DFT results

Within r2SCAN meta-GGA, Ti₃O₄ (I4/mmm, tetragonal) (partner: Cu(001), face: (0 0 1)) is found to have a r2SCAN work of adhesion to Cu(001) of 1.00 J m⁻².